{"compound": "Cd₂Pb₃S₅", "space_group": "C2/m", "system": "neutral S-site vacancy (VS) (site 3 of 3), 30-atom cell, from the pure elements", "method": "vdW-DF2", "remark": "doubtful: it includes the strain energy of another functional's geometry", "defect formation energy [eV]": 1.85}
{"compound": "ZrY₂N₃", "space_group": "I4/mmm", "system": "neutral Zr-site vacancy (VZr), 30-atom cell, from the pure elements", "method": "PBEsol", "defect formation energy [eV]": 4.59}
{"compound": "BiNi₂Y₅", "space_group": "Fmmm", "system": "neutral Ni on the Y site (NiY) (14-fold site), 32-atom cell, from the pure elements", "method": "vdW-DF2", "remark": "doubtful: it includes the strain energy of another functional's geometry", "defect formation energy [eV]": -0.53}
{"compound": "ordered In₀.₂₅Ga₀.₇₅P₀.₅As₀.₅", "space_group": "Amm2", "system": "neutral Li in an interstitial position (Liᵢ), 32-atom cell, from the pure elements", "method": "PET-OMAD-S (machine-learned potential)", "defect formation energy [eV]": -0.65}
{"compound": "SnNbY", "space_group": "P4/nmm", "system": "neutral Sn-site vacancy (VSn), 24-atom cell, from the pure elements", "method": "SCAN+rVV10", "remark": "doubtful: it includes the strain energy of another functional's geometry", "defect formation energy [eV]": 4.11}
{"compound": "Al₄InZn₃Sr₂", "space_group": "P-4m2", "system": "neutral In on the Al site (InAl) (site 2 of 3), 30-atom cell, from the pure elements", "method": "PET-OMat-S (machine-learned potential)", "defect formation energy [eV]": 0.01}
{"compound": "MgAuCu2", "space_group": "P4/mmm", "system": "neutral Cu vacancy, 32-atom cell, from the pure elements", "method": "HSE06", "remark": "doubtful: it includes the strain energy of another functional's geometry", "defect formation energy [eV]": 0.58}
{"compound": "Sc3In3Ga2N8", "space_group": "Cm", "system": "neutral In-on-Ga antisite (5-fold site), 48-atom cell, from the pure elements", "method": "r2SCAN", "defect formation energy [eV]": 0.34}
{"compound": "YSc4AlN6", "space_group": "P2/m", "system": "neutral Al-on-Sc antisite (site 2 of 2), 24-atom cell, from the pure elements", "method": "HSE06", "remark": "doubtful: it includes the strain energy of another functional's geometry", "defect formation energy [eV]": 2.39}
{"compound": "In₄Ir₄Ba₃", "space_group": "I-42m", "system": "neutral Ir on the In site (IrIn), 33-atom cell, from the pure elements", "method": "HSE06", "remark": "doubtful: it includes the strain energy of another functional's geometry", "defect formation energy [eV]": 1.19}
{"compound": "Co₃Hf₂Si₄", "space_group": "P2₁/c", "system": "neutral Hf-site vacancy (VHf), 36-atom cell, from the pure elements", "method": "HSE06", "remark": "doubtful: it includes the strain energy of another functional's geometry", "defect formation energy [eV]": 3.99}
{"compound": "Ga₃PdSc₄", "space_group": "Pmm2", "system": "neutral Sc-site vacancy (VSc) (next to 3 Ga and 4 Pd), 32-atom cell, from the pure elements", "method": "MACE-MPA-0 (machine-learned potential)", "defect formation energy [eV]": 2.81}
{"compound": "trigonal BaSi2", "space_group": "P-3m1", "system": "neutral K interstitial, 54-atom cell, Si-rich", "method": "r2SCAN+rVV10", "remark": "doubtful: the cells may differ in a second way, such as a distortion that only some of them made, so their differences needn't come from the stated change", "defect formation energy [eV]": 3.07}
{"compound": "CoSr₂Ge₂O₇", "space_group": "P-42₁m", "system": "neutral O-site vacancy (VO) (next to 2 Ge), 48-atom cell, from the pure elements", "method": "r2SCAN", "defect formation energy [eV]": 3.74}
{"compound": "Nb₂Zr₃N₅", "space_group": "C2/m", "system": "neutral H in an interstitial position (Hᵢ), 30-atom cell, from the pure elements", "method": "OFR2", "remark": "doubtful: it includes the strain energy of another functional's geometry", "defect formation energy [eV]": 1.26}
{"compound": "Ni₄YSb₂", "space_group": "P4₂/mnm", "system": "neutral Sb on the Y site (SbY), 28-atom cell, from the pure elements", "method": "TM", "remark": "doubtful: it includes the strain energy of another functional's geometry", "defect formation energy [eV]": 3.87}
{"compound": "ordered Sr₀.₅Ca₀.₅Y₂S₄", "space_group": "R3m", "system": "neutral S-site vacancy (VS) (next to 1 Ca, 1 Sr and 2 Y), 28-atom cell, from the pure elements", "method": "r2SCAN+rVV10", "defect formation energy [eV]": 5.08}
{"compound": "PdPtHfMg", "space_group": "F-43m", "system": "neutral Hf on the Pt site (HfPt), 32-atom cell, from the pure elements", "method": "mBEEF", "remark": "doubtful: it includes the strain energy of another functional's geometry", "defect formation energy [eV]": 3.72}
{"compound": "In₂Ni₄LaCa", "space_group": "Pmm2", "system": "neutral Ni on the Ca site (NiCa), 32-atom cell, from the pure elements", "method": "BLYP", "remark": "doubtful: it includes the strain energy of another functional's geometry", "defect formation energy [eV]": 1.79}
{"compound": "BaPdSn3", "space_group": "I4mm", "system": "neutral Pd-on-Sn antisite (8-fold site), 25-atom cell, from the pure elements", "method": "HSE06", "remark": "doubtful: it includes the strain energy of another functional's geometry", "defect formation energy [eV]": 0.33}
{"compound": "W₃TaS₇Se", "space_group": "Pm", "system": "neutral Cu in an interstitial position (Cuᵢ), 24-atom cell, from the pure elements", "method": "r2SCAN+D3(BJ)", "defect formation energy [eV]": -0.08}
{"compound": "Ge₃Sb₂Se₂Te₄", "space_group": "Cm", "system": "neutral Se on the Ge site (SeGe) (site 2 of 3), 33-atom cell, from the pure elements", "method": "SG4", "remark": "doubtful: it includes the strain energy of another functional's geometry", "defect formation energy [eV]": 1.00}
{"compound": "ordered ZnS₀.₇₅Te₀.₂₅", "space_group": "Amm2", "system": "neutral Te on the S site (TeS) (site 2 of 2), 32-atom cell, from the pure elements", "method": "PET-OMat-S (machine-learned potential)", "defect formation energy [eV]": 0.74}
{"compound": "ordered AlAs₀.₇₅Sb₀.₂₅", "space_group": "I2₁2₁2₁", "system": "neutral H in an interstitial position (Hᵢ), 32-atom cell, from the pure elements", "method": "HSE06", "remark": "doubtful: it includes the strain energy of another functional's geometry", "defect formation energy [eV]": 2.21}
{"compound": "Al₂ZnAu₄La", "space_group": "R-3m", "system": "neutral Al on the Au site (AlAu) (4-fold site), 32-atom cell, from the pure elements", "method": "optB88-vdW", "remark": "doubtful: it includes the strain energy of another functional's geometry", "defect formation energy [eV]": 0.96}
{"compound": "Pd₃Y₄Ge", "space_group": "Pmm2", "system": "neutral Y-site vacancy (VY) (next to 1 Ge and 6 Pd), 32-atom cell, from the pure elements", "method": "r2SCAN", "defect formation energy [eV]": 2.94}
{"compound": "AuSn3Te4", "space_group": "R3m", "system": "neutral Te-on-Au antisite, 32-atom cell, from the pure elements", "method": "HSE06", "remark": "doubtful: it includes the strain energy of another functional's geometry", "defect formation energy [eV]": 0.36}
{"compound": "SnLaMg", "space_group": "P31m", "system": "neutral Sn-site vacancy (VSn) (next to 3 La and 6 Mg), 27-atom cell, from the pure elements", "method": "SevenNet-0 (machine-learned potential)", "defect formation energy [eV]": 2.10}
{"compound": "In₃Se₂S", "space_group": "C2/m", "system": "neutral Se on the S site (SeS), 36-atom cell, from the pure elements", "method": "rVV10", "defect formation energy [eV]": 0.29}
{"compound": "HfPtPd2Te8", "space_group": "P3m1", "system": "neutral Te interstitial, 36-atom cell, from the pure elements", "method": "PBEsol", "defect formation energy [eV]": 1.61}
{"compound": "SnSi₂N₄", "space_group": "Cc", "system": "neutral Sn-site vacancy (VSn), 28-atom cell, from the pure elements", "method": "PBEsol", "defect formation energy [eV]": 7.23}
{"compound": "MnPtNi2", "space_group": "P4/mmm", "system": "neutral O interstitial, 32-atom cell, from the pure elements", "method": "N12", "remark": "doubtful: it includes the strain energy of another functional's geometry", "defect formation energy [eV]": -0.88}